First-principles data

Within RPBE, cuprostibite (Cu$_2$Sb) (remark: not checked against measurements) is found to have a square of the intraband plasma energy along the a axis of 41.9 eV² and a squared Drude plasma frequency (ħω_p)² along c of 32.5 eV².
The reaction Si-O + H2O → Si-OH + H-O of one molecule with one Si-O bond in B-doped silica glass with B/Si = 4/15 (simulated as Si$_{30}$B$_8$O$_{72}$) (at a typical Si–O–Si linkage of 124°, breaking bond 1.63 Å, target Si bonded to 4 O, leaving O to 2 Si) was studied in transition-state theory on r²SCAN+rVV10 (remark: not checked against measurements; the glass is a bond-switching model; may be several orders of magnitude too high; a higher saddle may lie on the way; no tunnelling or back reaction), where its log10(k/s⁻¹) at 25 °C, with the molecule already next to the bond equals -18.7 and its reaction rate per bond at 25 °C in equilibrium with a gas reservoir at 1 bar (log10 of the value in s⁻¹) equals -18.7.
aqueous [Ru(C2H3N3)(H2O)5]²⁺ (octahedral, singlet, ligand bound by 1 ring N, protonated at ring N; ligand, in any protonation state: 1,2,4-triazole) was studied in B3LYP-D4/C-PCM with 12 explicit outer waters, where its mean ruthenium–ring nitrogen bond length equals 2.027 Å, its average Ru–O$_w$ bond distance equals 2.157 Å, its total number of HBs donated to the outer solvating waters equals 11 and its number of H-bonds accepted by the solute from the outer waters equals 6.
Within ωB97M-V//ωB97X-D3(BJ), the gas-phase dissociation IrCp(CO)2⁺ → Ir(CO)2⁺ + Cp (remark: not checked against measurements; a ground state's spin is unsure) is found to have a 0 K dissociation energy of 5.14 eV.
Within r²SCAN on r²SCAN+rVV10 geometries, a surface Si atom (bonded to 3 Si, and to Si of the adsorbate; 0.4 Å below the adsorbate-free surface's top heavy atom; one of 2 alike) beside intact adsorbed SiH2 on clean Si(100)-p(2×2) with buckled dimers (coverage 0.85 × 10¹⁴ cm⁻²) is found to have a ground-state q$_{Bader}$(Si) of -0.10 e, a net Bader charge of the core-ionized silicon atom, core-hole charge included of -1.41 e and a difference between the highest and lowest initial-state Si 2p3/2 shifts of like atoms of 0.19 eV.
Within rev-vdW-DF2, the elementary step cyclo[C(CHCH)CCCHCH]* → cyclo[C(CHC)CCCHCH]* + H* on the Ru(10$\bar{1}$5) surface (remark: not checked against measurements) is found to have a reaction energy relative to isolated adsorbed species, without coadsorbate interactions of -0.24 eV.
Within DFT-PBEsol, Li migration by the interstitial mechanism in MgO (space group Fm-3m) (path: the lowest for long-range travel, charge +1) (remark: not checked against measurements) is found to have an activation energy for migration of 1.36 eV, a migration volume ΔV$_m$ = ∂E$_m$/∂P of 3.8 Å3, a biaxial strain sensitivity of the activation energy for migration, (001) plane, tension positive, signed minimum over orientations of -222 meV/%, a rate of change of the diffusion barrier with equibiaxial tensile strain in the (001) plane, highest value over orientations of 34 meV/%, a min. dE_m/dε over orientations (uniaxial stress ∥ [110], tensile ε > 0) of -131 meV/% and a largest (most positive) strain coefficient of the migration energy among orientations, under uniaxial tension along [110] of 16 meV/%.
Within ωB97M-V//ωB97X-D3(BJ), gaseous RuCpEt(CO)2 (name: dicarbonyl(cyclopentadienyl)(ethyl)ruthenium) is found to have an energy change on structural relaxation of the cation after vertical ionization of -0.54 eV.
Within ωB97M-V//PBE0-D3(BJ), the gas-phase reaction V(NMe2)4 → VH(NMe2)3 + MeN=CH2 (remark: not checked against measurements) is found to have a ΔH‡ (298 K), one step of 202.7 kJ/mol, a ΔG^‡ for one step at 298 K, 1 bar of 203 kJ/mol, a ΔG^‡ for one step at 500 K, 1 bar of 202 kJ/mol and a ΔG^‡ for one step at 700 K, 1 bar of 200 kJ/mol.
an extra Cu atom in amorphous hydrogenated SiC (SiC:H) containing 42% H (0 charge state, average over supercells) was studied in DFT-r2SCAN (remark: not checked against measurements; the glass is a bond-switching model), where its migration barrier over 10 Å from the lowest-energy site equals 1.84 eV.
Within LDA on r²SCAN geometries, glide on (0001) with slip vector 1/3[1$\bar{1}$00] in Ti (space group P6$_3$/mmc) (remark: not checked against measurements) is found to have an unstable stacking energy, atoms relaxed only perpendicular to the fault plane of 397 mJ/m² and a γ-surface energy at the full slip vector, atoms relaxed only perpendicular to the slip plane of 334 mJ/m².
Within r²SCAN+rVV10, the reaction Si-O + HF → Si-F + H-O of one molecule with one Si-O bond in amorphous SiOₓ with x = 1.75 (modelled as Si40O70) (at one 1.62 Å bond picked as typical, with the attacked Si bonded to 4 O, and the leaving O to 2 Si at an angle of 135° to the bond, at the transition state) (remark: the glass is a bond-switching model; the attacked bond doesn't fully break; a higher saddle may lie on the way) is found to have an imag. freq. (rest of host fixed) of 240 cm-1, a Si···O separation of the attacked centre and the leaving atom of 1.78 Å, a separation between the Si under attack and the incoming molecule's F of 1.96 Å, a separation between the incoming molecule's F and the transferred H of 1.40 Å and a distance between the leaving O and the transferred H of 1.06 Å.
gaseous ZrF(NMe2)2⁻ (singlet, anion of: bis(dimethylamido)fluorozirconium) was studied in ωB97X-D3(BJ), where its ZPVE equals 4.445 eV.
Within DFT-HSE06, substitutional As on the Hf site in m-HfO$_2$ (overall spin moment 0 μB when the defect charge is -3, 1 μB when it is -4) (remark: one charge is never the lowest (negative U); the same atoms are lower as another defect; a lower electronic state was found; it has rearranged away from the named sites; one vibration describes it poorly; from an extrapolated curve; such barriers missed their lab check, and real ones can be far lower) is found to have a nonradiative electron capture barrier in the Marcus approximation, charge state -3 before capture of 0.75 eV.
Within DFT-r2SCAN, a Zn atom (with a share of the trapped electrons; neighbours O at 1.97, 2.09 and 2.11 Å; nearest metal Zn at 2.42 Å; 1.53 Å from the defect) at an O vacancy holding one H (charge -1; as H on metal; the missing O was bonded to 4 Zn; nearest metals Zn at 1.5 Å, Zn at 1.7 Å, In at 2.1 Å, Zn at 2.7 Å and Zn at 3.3 Å) in amorphous InGaZnO_x (In/Ga/Zn molar ratio 1/1/4) (remark: a learned potential made the glass; it may ionize in a larger cell; metals trap two of the electrons, and in HSE06 such forms are almost never as stable as charge +1) is found to have a change in s-orbital occupation in the atomic sphere relative to the same atom in the defect-free structure of 0.08.
the SiClF* → SiF* + Cl* step on the Si-terminated PtSi(011) slab (axes b < a < c) was studied in harmonic transition-state theory on optB88-vdW//rev-vdW-DF2 (remark: the same calculation in rev-vdW-DF2 missed its lab check on barriers), where its base-10 logarithm of the forward reaction rate constant in s⁻¹ at 200 °C equals 7.5, its base-10 logarithm of the forward reaction rate constant in s⁻¹ at 300 °C equals 8.4, its base-10 logarithm of the forward reaction rate constant in s⁻¹ at 400 °C equals 9.0 and its lg(k$_{rev}$/s⁻¹) at 300 °C, site-normalised, unit coverages equals 5.4.
SiCl4 adsorbed on β-Si3N4(0001) with 6.0 OH and 6.0 NH per nm² (coverage 0.67 per nm², intact) was studied in r²SCAN+rVV10 (remark: not checked against measurements; the surface is metastable, as it has a lower form), where its E$_{slab}$+ads − E$_{slab}$ − E$_{ads}$,free equals -0.41 eV.
Within DD-RSH-CAM, substitutional Pb on the In site in ordered In$_{0.125}$Al$_{0.875}$N (space group Cm) (alloy with ordered site occupancies) (remark: a charge may not be stable; this method missed its lab check on levels) is found to have a zero-phonon line (ZPL) for hole capture at q = 0 of 4.10 eV, a Franck–Condon shift for hole capture at charge 0 of 0.87 eV, a mean phonon energy of the q → q + 1 hole-capture transition with q = 0 of 75 meV, a HR factor S, lower limit (h⁺ capture, charge state 0) of 11.6, a classical energy barrier for hole capture by multiphonon emission at charge 0 of 3.00 eV and a peak photon energy emitted if hole capture by the 0 charge state is radiative of 3.23 eV.
Within DFT-HSE06, substitutional Zn on the Al site in alpha-Al$_2$O$_3$ (space group R$\bar{3}$c) (charge +1, spin 1, about C3 symmetry, nucleus: Al with 6 O at 1.84 to 1.98 Å, 1.9 Å from the atom with the most spin, mean of 3 alike) (remark: the isotropic part lacks core polarization) is found to have a principal ²⁷Al hyperfine coupling of smallest magnitude of -5.44 MHz, an intermediate-magnitude principal value of the ²⁷Al hyperfine tensor of -7.21 MHz and an aluminum-27 A-tensor principal value with the largest magnitude of -7.46 MHz.
Within PBE0-D3(BJ)//ωB97X-D3(BJ), the gas-phase electron-impact dissociative ionization Ir(O)H$_2$ + e⁻ → H⁺ + Ir(O)H + 2e⁻ (remark: not checked against measurements) is found to have a 0 K thermochemical limit for the reaction of 16.49 eV.
ZrO$_2$ in the polar orthorhombic Pca2_1 phase ((001) thin film, +2% biaxial misfit strain, collective polarization reversal with O²⁻ moving across the cation layers, via space group Pbcm) was studied in DFT-r2SCAN (remark: the same calculation in r2SCAN+rVV10 missed its lab check; real films switch at far lower fields), where its intrinsic E$_c$ from the steepest slope of the path (forward) equals 14.6 MV/cm and its ideal coercive field from the steepest point of the switching energy profile, backward equals 14.6 MV/cm.
a free pair of neutral boron and technetium atoms (for the lowest-energy unrestricted determinant found) was studied in scalar-relativistic MP2 (remark: unlike r2SCAN's), where its net number of unpaired electrons at 0.9 Å equals 0.00.
an adsorbed Si atom on Zr-terminated Zr$_2$Si(110) (CuAl$_2$ type) (unreconstructed, termination with the lowest surface energy) was studied in DFT-PBEsol (remark: not checked against measurements; this ideal face wouldn't be stable in equilibrium), where its effective formation energy E$_f$,eff at T = 300 °C, referenced to the stoichiometric bulk equals 0.27 eV.
Within DFT-r2SCAN, antipolar orthorhombic ZrO$_2$ (space group Pbca) in which aluminum and germanium substitute for 6.25% and 3.12% of the cations, respectively, and 1.56% of the oxygen sites are left empty to compensate (zero external stress, random alloy modelled by one Zr$_{29}$Al$_2$GeO$_{63}$ SQS) (remark: not checked against measurements) is found to have a pseudocubic lattice parameter, shortest axis of 5.029 Å, an intermediate edge length of the pseudocubic cell of 5.063 Å and a long-axis lattice parameter of the pseudocubic cell of 5.230 Å.
the gas-phase protolysis Al(N(CH3)2)3 + HCl → Al(N(CH3)2)2Cl + HN(CH3)2 was studied in PBE0-D3(BJ)//ωB97X-D3(BJ), where its heat of reaction ΔH at 298 K equals -83.7 kJ/mol.
Within PBE0-D3(BJ)/SMD//B3LYP-D4, HBr-mediated Ga–Sb bond scission in the GaSb model cluster Ga(OH)$_2$(H$_2$O)-SbH$_2$ in water (3 more waters included explicitly, 1 mol dm⁻³ etchant with its components already associated, proceeds directly with no adduct) (remark: this method missed its lab check; includes the metal's uptake of water; the metal may hold too few waters) is found to have a free energy of the pre-reaction complex with respect to the isolated reactants at 25 °C of -34.3 kJ/mol, a Gibbs free energy change from the isolated reactants to the first transition state, which involves hydrogen transfer, at 25 °C of 44.4 kJ/mol, a Gibbs free energy of the intermediate (bond intact, no new ligand other than water on the metal) relative to the separated reactants at 25 °C of 28.0 kJ/mol, a Gibbs energy of the second transition state relative to the separated reactants (Ga-Br forms and Ga-Sb breaks, 25 °C) of 42.1 kJ/mol and a Gibbs free energy of the product complex relative to the separated reactants at 25 °C of -14.9 kJ/mol.
Substitutional Cl on the P site in B3 AlP (+2 charge state, 1 × 10²⁰ defects per cm³, excluding phonon scattering by free carriers) was studied in HSE06 (partly with r²SCAN force constants) + T-matrix and Boltzmann transport (remark: the same calculation in r2SCAN missed its lab check on dopants that give free carriers), where its κ$_L$ (300 K, defect mass perturbation only) equals 104 W m⁻¹ K⁻¹.
Within ωB97X-D3(BJ), gaseous OsCl3⁺ (triplet, cation of: osmium trichloride) is found to have a harm. freq. (mode 1/6, ascending) of 80 cm-1, a harm. freq. (mode 2/6, ascending) of 123 cm-1, a harm. freq. (mode 3/6, ascending) of 123 cm-1, a harm. freq. (mode 4/6, ascending) of 485 cm-1, a harm. freq. (mode 5/6, ascending) of 511 cm-1 and a harm. freq. (mode 6/6, ascending) of 511 cm-1.
O-vacancy defect in a-In-Ga-Zn-O of metal composition In:Ga:Zn = 1:3:2 (atomic) (sample mean) was studied in r²SCAN + transition-state theory (remark: a learned potential made the glass; not checked against measurements), where its log₁₀(D / cm² s⁻¹) in charge state +2 at 100 °C equals -21.8, its log₁₀(D / cm² s⁻¹) in charge state +2 at 200 °C equals -17.6, its log₁₀(D / cm² s⁻¹) in charge state +2 at 300 °C equals -14.8 and its log₁₀(D / cm² s⁻¹) in charge state +2 at 400 °C equals -12.8.
Pca2₁ ZrO$_2$ with 6.25% Sc on cation sites, compensated by vacancies on 1.56% of O sites (ε = -2% (biaxial), (111) film, Zr$_{30}$Sc$_2$O$_{63}$ SQS supercell, uniform P reversal, oxygen moving across the cation planes via a Pbcm structure) was studied in DFT-PBEsol (remark: the same calculation in r2SCAN+rVV10 missed its lab check; real films switch at far lower fields), where its intrinsic E$_c$ from the steepest slope of the path (forward) equals 14.3 MV/cm and its ideal coercive field from the steepest point of the switching energy profile, backward equals 13.8 MV/cm.
NO on Cu(111) (lateral cell area: 0.9 nm²) was studied in rev-vdW-DF2, where its E$_{ads}$ per adsorbate at 14.4 nm⁻² (average, negative = bound) equals -1.12 eV and its E$_{ads}$ per adsorbate at 17.7 nm⁻² (average, negative = bound) equals -0.93 eV.
Within LC-ωPBE-D3(BJ)/SMD//B3LYP-D4, the Si–N bond-breaking reaction between OH⁻ and a cluster mimicking silicon nitride (SiF3-NHSi(OH)3) under aqueous conditions (3 further explicit waters, etchant at 1 mol/L, associative path) (remark: this method missed its lab check; the change with temperature is unreliable; ωB97M-V's Si-N barriers are far below those from measured etch rates) is found to have a log10 of the Eyring rate constant per bond (s⁻¹) at 80 °C and 1 M etchant of 3.4.